DFT results

* gaseous FeO(OH)2, name: dihydroxooxoiron: B2GP-PLYP-D3(BJ)//ωB97X-D3(BJ) (remark: not checked against measurements; the double hybrid and the other functionals disagree; spin-contaminated) AEA 3.65 eV